Calculated properties

- H2S adsorbed on α-cristobalite SiO2(101) with 4.9 OCH3 per nm², coverage 0.61 per nm², intact: RPA@PBEsol//r2SCAN+rVV10 (remark: not checked against measurements; distant slab atoms move, so it may depend on the cell's size) adsorption energy, negative when adsorption is favourable -0.20 eV